crystal & symmetry & system & method & remark & result \\
\hline
tetragonal Zr$_2$Si$_2$TeSe & P4mm & - & optB88-vdW & - & density of states within about 0.4 eV of the Fermi energy 0.196 states/eV per atom \\
trigonal Sr$_3$Fe$_2$CoO$_9$ & P$\bar{3}$m1 & point defect Ta$_{\mathrm{Sr}}$ (site 1 of 2), 1 in every 9 substituted & r2SCAN+rVV10 & - & ΔE$_{sub}$ 1.50 eV \\
orthorhombic Rb$_2$MgClBr$_3$ (100) surface & Immm & 12.5 Å thick & HSE & - & calculated bandgap energy 4.55 eV \\
Ba5In2Sn & Fmmm & Ga substituting for Sn, 1 in 4 & r²SCAN & - & unit-cell parameter a 12.64 Å; unit-cell parameter b 12.79 Å; length of lattice vector c 17.53 Å; mean dopant–neighbour distance over the 8 closest atoms 3.696 Å; volume change per atom -0.396 % \\
cubic MgTl$_2$CoF$_6$ & Fm$\bar{3}$m & point defect Ga$_{\mathrm{Co}}$, 1 in every 4 substituted & GGA-PBEsol & - & density of states within about 0.4 eV of the Fermi energy 0.315 states/eV per atom; spin polarisation near the Fermi level -100 %; total magnetization of the cell 8 μ_B; highest spin moment of any atom 2.409 μ_B \\
Ca2RhPt3 & R-3m & - & r²SCAN & - & unit-cell parameter a 5.387 Å; length of lattice vector c 13.13 Å \\
Zr2Sn2S7Se & Pm & sheet, 2 layers & HSE06+D3 & - & average nearest-neighbor distance 2.548 Å; vertical height h between the lowest and highest atoms 9.223 Å; mean interlayer distance 6.165 Å \\
tetragonal SrRhGe$_2$Si & I4mm & neutral point defect Rh$_{\mathrm{i}}$, 25-site supercell & r²SCAN & - & density of states within about 0.4 eV of the Fermi energy 0.385 states/eV per atom \\
orthorhombic Sr$_3$Pd$_2$As$_3$ (110) surface & Cmcm & 8.1 Å thick & r²SCAN & - & surface energy σ 0.99 J/m^2 \\
orthorhombic Mn$_3$P (001) surface & Cmcm & 8.6 Å thick & r²SCAN & not the ground state & density of states within about 0.2 eV of the Fermi energy 0.553 states/eV per atom; spin polarisation near the Fermi level -1.28 %; highest spin moment of any atom 4.033 μ_B \\
monoclinic ZrTa$_2$C$_3$ (010) surface & C2/c & 14.3 Å thick & GGA-PBEsol & - & calculated bandgap energy 0.00 eV \\
orthorhombic SnGe$_2$SiO$_8$ & Cmmm & neutral point defect Li$_{\mathrm{i}}$, 24-atom cell, chemical potentials of the pure elements & GGA-PBEsol & - & E$_{form}$ 0.20 eV \\
monoclinic Y$_3$Ru$_2$Ge$_4$ & C2/m & - & r²SCAN & - & cell volume per atom 19.8 Å³ per atom \\
hexagonal Ga2S3 & P61 & Sb substituting for S (site 1 of 3), 1 in 18 & GAM & doubtful: it includes the strain energy of another functional's geometry & ΔE$_{sub}$ 2.18 eV \\
monoclinic SrMg$_3$C$_8$ & Cm & - & BEEF-vdW & - & conduction-band effective mass 0.55 m_0 \\
NbMoN & P3m1 & - & r²SCAN & - & unit-cell parameter a 3.081 Å; length of lattice vector c 4.729 Å \\
HfTaCN & P3m1 & O substituting for C, 1 in 9 & GGA-PBEsol & - & ΔE$_{sub}$ -2.61 eV \\
orthorhombic KPbF$_2$Br (100) surface & Cmcm & 8.9 Å thick & vdW-DF-cx & - & electron affinity χ 2.06 eV \\
rhombohedral Ti$_2$GeN & R$\bar{3}$m & neutral point defect V$_{\mathrm{Ge}}$, 28-atom cell, chemical potentials of the pure elements & GGA-PBEsol & - & E$_{form}$ 1.55 eV \\
hexagonal LaHfAu$_2$Ga$_2$ & P$\bar{6}$m2 & - & r²SCAN & - & formation energy from the elements -0.73 eV/atom \\
tetragonal TiCoNi$_6$ & P4/mmm & - & GGA-PBEsol & - & magnetization M 0.44 μB/atom \\
triclinic LaSeO$_3$F (100) surface & P$\bar{1}$ & 9.2 Å thick & TM & - & calculated smallest valence-to-conduction band gap at the same k-point 4.480 eV \\
La2Cu3Ga & Fmmm & neutral La-on-Ga antisite, 36-atom cell, from the pure elements & DFT-LDA & doubtful: it includes the strain energy of another functional's geometry & E$_{form}$ 1.63 eV \\
trigonal AgAlSe$_2$ (11$\bar{2}$0) surface & P3m1 & 7.4 Å thick & HSE & - & average nearest-neighbor distance 2.455 Å; extent of the slab's atomic coordinates along the surface normal 7.621 Å; minimum nearest-neighbour distance 2.426 Å \\